{"compound": "MgZn7Se8", "space_group": "F-43m", "system": "Gd(Mg) center, an ordered alloy", "method": "r²SCAN", "Bader charge of the Gd atom (defect charge +1) [e]": 1.83}